Simulation summary

Within vdW-DF2, ZrCl4 adsorbed on the clean RuO2(110) surface (undissociated, 0.85 molecules/nm²) (remark: partly dissociated, with a bond stretched by over 18%) is found to have a shortest Zr_ads–O_surf bond distance of 2.13 Å.